Calculated properties

compound; case; functional; remark; computed band gap [eV]
stannite CdCu2SiTe4; +3% equibiaxial strain in (110); WC; doubtful: the gap is so narrow that the bands may be crossed or inverted; 0.04